DFT results

Task: estimate the LAK on r2SCAN geometries result for an O atom (bonded to 1 Ga and 3 Zn; 3.96 Å from the defect) at interstitial H (charge -1; as H on metal; nearest metals Zn at 1.6 Å, Zn at 1.9 Å, Ga at 2.5 Å, Zn at 2.6 Å and Ga at 3.0 Å) in amorphous In-Ga-Zn oxide (In:Ga:Zn = 1:1:2) (remark: such values missed their lab check; a learned potential made the glass; usually not the lowest form at this charge).
Answer: nuclear quadrupole coupling constant C_Q of ¹⁷O 2.06 MHz